DFT results

Compound, Space group, Method, Atomic volume [Å^3/atom]
SrYCd4, I-4m2, SevenNet-0 (machine-learned potential), 29.1